Hf2Sn2S5Se3 (Pm, No. 6), Te_S defect (site 3 of 5), with 20% tellurium | r2SCAN+D3(BJ) | lattice constant a: 6.462 Å | lattice constant b: 3.744 Å | lattice constant c: 12.45 Å | mean distance from the doped site to its 3 nearest neighbours: 2.880 Å | change in volume per atom: 4.190 %
Zr3PtN (Cmcm), (110) surface, 6.4 Å film | DFT-r2SCAN | mean distance to the nearest neighbour: 2.265 Å | distance between the film's outermost nuclei: 5.294 Å | shortest distance between two atoms: 2.057 Å
Ag6Al (I4/mmm) | PET-MAD-S 1.6 (machine-learned potential) | shear modulus (Hill average): 30.35 GPa | Young's modulus (Hill average): 81.28 GPa | elastic constant C11: 126.9 GPa | elastic constant C12: 54.95 GPa | elastic constant C13: 74.42 GPa | elastic constant C33: 97.00 GPa
K2TiWN4 (I-4) | PBEsol+DMFT | largest lasting moment of a d shell in the paramagnet: 0.000 μB | largest instantaneous moment of a d shell: 1.354 μB
Rb2Co2NiS4 (110) (Fmmm, No. 69), 4.9 Å thick film | SevenNet-l3i5 (machine-learned potential) | surface energy: 0.56 J/m2
FeBi2HfO6 (010) (P21/c, No. 14), 6.0 Å thick film | DFT-r2SCAN | electron affinity: 3.48 eV
Ba6Au2Al (Fmmm, No. 69) | DFT-HSE06 | density of states within about 0.4 eV of the Fermi level: 0.759 states/eV per atom
V3Pd2 (I4/mmm, No. 139), neutral v_Pd defect, 25-site supercell | TM | density of states within about 0.4 eV of the Fermi level: 0.945 states/eV per atom
SrPd2Ga3 (P6/mmm), neutral Ga vacancy, 36-atom cell | DFT-r2SCAN | density of states within about 0.4 eV of the Fermi level: 0.475 states/eV per atom
Ba3Cu2Fe2O5Se2 (I4/mmm, No. 139), neutral Fe_Cu defect, 28-site supercell | BEEF-vdW (remark: not the ground state) | density of states within about 0.4 eV of the Fermi level: 0.395 states/eV per atom | spin polarisation near the Fermi level: -54.64 % | net spin moment of the cell: 20.03 μB | largest spin moment on one atom: 3.373 μB
NbCrMo4 (P2/m, No. 10) | DFT-PBEsol | density of states within about 0.4 eV of the Fermi level: 0.621 states/eV per atom | shear modulus (Hill average): 113.4 GPa | Young's modulus (Hill average): 296.5 GPa | Poisson's ratio (Hill average): 0.308 | longitudinal speed of sound in a polycrystal: 6.470 km/s | transverse speed of sound in a polycrystal: 3.409 km/s
In3AlN3As (P3m1), neutral As-on-In antisite (site 2 of 3), 32-atom cell | DFT-PBEsol | density of states within about 0.4 eV of the Fermi level: 0.089 states/eV per atom